Computed values

r2SCAN run on PdKRbBr₄ [Pmmm], point defect Ba_{Rb}, 1 in 8 finished: lattice parameter a = 4.406 angstrom, b-axis length = 7.432 angstrom, unit-cell edge length c = 7.569 angstrom, average of the 8 shortest interatomic distances from the doping site = 3.341 angstrom, atomic volume change ΔΩ/Ω0 = -1.266 %
r2SCAN run on AuPd₅Sr₈ [I4̄] finished: lattice parameter a = 9.433 angstrom, unit-cell edge length c = 9.376 angstrom
r2SCAN run on Al₂Ta₃ [P4/mbm] finished: lattice parameter a = 6.941 angstrom, unit-cell edge length c = 3.478 angstrom, ρ_calc = 11.83 g/cm^3, mean nearest-neighbor separation = 2.583 angstrom, minimum nearest-neighbour distance = 2.465 angstrom
r2SCAN run on Zn₂HgS₃ [P2₁], point defect Bi_{Hg}, 1 in 4 finished: lattice parameter a = 3.879 angstrom, b-axis length = 6.372 angstrom, unit-cell edge length c = 10.81 angstrom, average of the 4 shortest interatomic distances from the doping site = 2.741 angstrom, atomic volume change ΔΩ/Ω0 = 2.292 %
r2SCAN run on Ni₂HfSi₂ [I4/mmm], point defect W_{Hf}, 1 in 9 finished: lattice parameter a = 3.696 angstrom, unit-cell edge length c = 9.672 angstrom, average of the 16 shortest interatomic distances from the doping site = 2.930 angstrom, atomic volume change ΔΩ/Ω0 = -1.030 %
HSE06 run on BaB2GeO6 [R-3], Al substituting for B, 7.14% Al finished: lattice parameter a = 4.842 angstrom, unit-cell edge length c = 17.51 angstrom, average of the 3 shortest interatomic distances from the doping site = 1.773 angstrom, atomic volume change ΔΩ/Ω0 = 1.039 %
r2SCAN run on Ga₇P₃As₃Sb [Imm2] finished: lattice parameter a = 3.988 angstrom, b-axis length = 3.988 angstrom, unit-cell edge length c = 39.49 angstrom
r2SCAN+rVV10 run on TaS₂ [R3̄m] finished: lattice parameter a = 3.365 angstrom, unit-cell edge length c = 36.20 angstrom [experiment: a = 3.335, c = 35.85 Å (6R)]
r2SCAN run on ZnCo₃Sc₄ [P4/mmm], point defect Ag_{Zn}, 1 in 4 finished: lattice parameter a = 3.174 angstrom, unit-cell edge length c = 13.04 angstrom, average of the 14 shortest interatomic distances from the doping site = 3.061 angstrom, atomic volume change ΔΩ/Ω0 = 0.615 %
r2SCAN run on tetragonal spinel V₂ZnO₄, point defect Au_{V}, 1 in 8 (remark: not the ground state) finished: lattice parameter a = 5.998 angstrom, unit-cell edge length c = 8.434 angstrom, average of the 6 shortest interatomic distances from the doping site = 2.413 angstrom, atomic volume change ΔΩ/Ω0 = 3.152 %
HSE06 run on hexagonal Ga₂S₃ [P6₁], point defect Mn_{Ga} (site 1 of 2), 1 in 12 finished: lattice parameter a = 6.539 angstrom, unit-cell edge length c = 18.13 angstrom, average of the 4 shortest interatomic distances from the doping site = 2.434 angstrom, atomic volume change ΔΩ/Ω0 = 0.314 %
r2SCAN+D3(BJ) run on Nb₂Hf₂S₅Te₃ [Pm] finished: lattice parameter a = 6.240 angstrom, b-axis length = 3.585 angstrom, unit-cell edge length c = 13.06 angstrom
r2SCAN run on Ti2GaC MAX phase [P63/mmc], Ag substituting for Ti, 1 in 16 finished: lattice parameter a = 3.074 angstrom, unit-cell edge length c = 13.41 angstrom, average of the 3 shortest interatomic distances from the doping site = 2.438 angstrom, atomic volume change ΔΩ/Ω0 = 0.738 %
r2SCAN run on TaSi₂C₃ [Cmc2₁] finished: lattice parameter a = 9.880 angstrom, b-axis length = 5.654 angstrom, unit-cell edge length c = 4.859 angstrom, ρ_calc = 6.684 g/cm^3, mean nearest-neighbor separation = 1.904 angstrom, minimum nearest-neighbour distance = 1.854 angstrom
r2SCAN run on Ga₂InSc₂N₅ [R3̄m] finished: lattice parameter a = 3.143 angstrom, unit-cell edge length c = 38.16 angstrom
HSE06 run on AlSiP₃ [Pnma], point defect Sb_{P} (2-fold site), 1 in 24 finished: lattice parameter a = 5.898 angstrom, b-axis length = 9.921 angstrom, unit-cell edge length c = 6.117 angstrom, average of the 2 shortest interatomic distances from the doping site = 2.515 angstrom, atomic volume change ΔΩ/Ω0 = 1.556 %